Computed values

Formula	Space group	System	measured	Functional	Remark	Result
orthorhombic Ni$_2$CoRu$_3$Fe	Amm2, no. 38	-	-	PET-OMat-S (machine-learned potential)	-	volume 12.1 Å³ per atom
In7P3As4	Imm2	neutral As-on-In antisite (site 2 of 4), 28-atom cell, from the pure elements	-	r2SCAN meta-GGA	-	formation energy 2.13 eV
3R-GaSe	-	-	a = 3.74, c = 23.86 Å (hexagonal, c = 23.86 polytype)	r²SCAN+D3(BJ)	-	lattice constant a 3.754 Å; lattice constant c 24.06 Å
tetragonal CuNiCo	P4mm, no. 99	-	-	r2SCAN meta-GGA	-	lowest optical phonon at the zone centre (negative if imaginary) 98.63 cm⁻¹
orthorhombic CdAg$_2$SiS$_4$	Pmn2$_1$, no. 31	substitutional bismuth on the silicon site, 1 in 4	-	OFR2	doubtful: it includes the strain energy of another functional's geometry	substitution energy 2.49 eV
tetragonal Zr$_2$La$_2$O$_5$Te$_2$	I4/mmm, no. 139	-	-	SevenNet-0 (machine-learned potential)	-	formation energy -2.85 eV per atom
orthorhombic NbK$_7$As$_4$	Pmn2$_1$, no. 31	-	-	r2SCAN meta-GGA	-	formation energy -0.64 eV per atom
Mg2NbAs3	Cmc21	-	-	PET-MAD-S 1.6+D3(BJ) (machine-learned potential)	-	formation energy -0.45 eV per atom
orthorhombic In$_2$Ti$_8$N$_4$SeS	Imm2, no. 44	-	-	HSE06 hybrid DFT	doubtful: it includes the strain energy of another functional's geometry	energy of mixing from Ti4InN2S and Ti4InN2Se in the P-6m2 structure 5.598 meV/atom
BaPd6Sb4	P-6m2	neutral Sb-on-Pd antisite (6-fold site), 33-atom cell	-	GGA-PBEsol	-	density of states within about 0.4 eV of the Fermi level 0.411 states/eV per atom
monoclinic MgGeP$_2$O$_8$	C2/m, no. 12	neutral hydrogen in an interstitial position, 48-atom cell	-	GGA-PBEsol	doubtful	net spin moment of the cell 0.407 μB; largest spin moment on one atom 0.045 μB
corundum-type V2O3	R-3c	Hf substituting for V, 1 in 16	-	r²SCAN+rVV10	-	density of states within about 0.4 eV of the Fermi level 0.443 states/eV per atom; spin polarisation near the Fermi level 99.23 %; net spin moment of the cell 31 μB; largest spin moment on one atom 1.716 μB
HfTaAu	P4/nmm	(100) surface, 10.3 Å film	-	r²SCAN+SOC	-	density of states within about 0.2 eV of the Fermi level 0.780 states/eV per atom
rhombohedral TiWHf$_2$C$_4$ (11-20) surface	R3m, no. 160	6.3 Å film	-	PET-OMat-S (machine-learned potential)	-	surface energy 2.98 J/m²
GaBNP	-	neutral gallium-on-boron antisite defect in a sheet, 32-atom cell	-	HISS	-	ionization energy 6.14 eV
hexagonal NiCo$_3$	P6$_3$/mmc, no. 194	neutral cobalt vacancy, 24-atom cell, Co-rich	-	vdW-DF2	doubtful: it includes the strain energy of another functional's geometry	formation energy 0.87 eV
cubic Mn$_8$Be$_6$Si$_6$O$_{24}$SeS	P23, no. 195	-	-	PET-OMat-S (machine-learned potential)	not the ground state	shear modulus (Hill average) 42.10 GPa; Young's modulus (Hill average) 112.2 GPa; highest zone-centre vibration of the computed cell 979.8 cm⁻¹; energy of mixing from Be3Mn4Si3O12S and Be3Mn4Si3O12Se in the P-43n structure 0.655 meV/atom; Poisson's ratio (Hill average) 0.332; longitudinal speed of sound in a polycrystal 7.212 km/s
monoclinic Cd$_7$ZnHg$_2$S$_4$Se$_6$	Cm, no. 8	-	-	PET-OMAD-S (machine-learned potential)	-	volume 26.2 Å³ per atom
rhombohedral GaIn$_3$AsSb$_3$ (11-20) surface	R3m, no. 160	6.7 Å film	-	r2SCAN meta-GGA	-	ionization energy 4.88 eV
alpha-cristobalite AlPO$_4$ (110) surface	-	10.2 Å film	-	LAK	-	ionization energy 8.52 eV
rhombohedral BiBa$_3$NaO$_6$	R-3c, no. 167	-	-	HSE06 hybrid DFT	-	lattice constant a 10.40 Å; lattice constant c 12.11 Å
GaAlSb2	R3m	Ge substituting for Ga (site 2 of 2), 1 in 8	-	HSE06 hybrid DFT	-	computed widest gap near the Fermi level 0.246 eV; computed gap between filled and empty levels 0.000 eV
tetragonal ZnO (110) surface	I4cm, no. 108	13.5 Å film	bulk ZnO (adamantine, P63mc): band gap 3.3 eV (300 K)	HSE06 hybrid DFT	-	computed smallest direct gap 2.873 eV
tetragonal NiSe (001) surface	P4$_2$/mnm, no. 136	10.7 Å film	-	r2SCAN meta-GGA	-	mean distance to the nearest neighbour 2.251 Å; distance between the film's outermost nuclei 9.147 Å; shortest distance between two atoms 2.218 Å
rhombohedral Al$_5$Ni$_2$Rh$_2$Ir	R3m, no. 160	-	-	HSE06 hybrid DFT	-	density of states within about 0.2 eV of the Fermi level 0.327 states/eV per atom
trigonal InCr$_2$Cl$_6$ (11-20) surface	P-31m, no. 162	12.4 Å film	-	DFT-LDA	-	largest spin moment on one atom 3.622 μB
orthorhombic Ga$_2$Ca$_3$Ge$_2$	Immm, no. 71	-	-	HSE06 hybrid DFT	-	computed band gap 0.00 eV
ScAs	-	(001) film, about 14 Å thick, with Y for the outermost Sc	-	HSE06 hybrid DFT	doubtful	work function 3.92 eV
Hf3TiO8	Pm	-	-	HISS	-	computed widest gap near the Fermi level 4.720 eV; computed gap between filled and empty levels 4.720 eV
orthorhombic Pb$_5$STe$_2$Se$_2$	Imm2, no. 44	-	-	HSE06 hybrid DFT	-	formation energy -0.51 eV per atom
Ti2Al5	P-1	neutral Al-on-Ti antisite, 28-atom cell	-	GGA-PBEsol	-	density of states within about 0.4 eV of the Fermi level 0.582 states/eV per atom
tetragonal Bi$_2$SnIn$_9$	P4/mmm, no. 123	neutral tin-on-indium antisite defect (site 3 of 4), 24-atom cell	-	HISS	-	density of states within about 0.4 eV of the Fermi level 0.437 states/eV per atom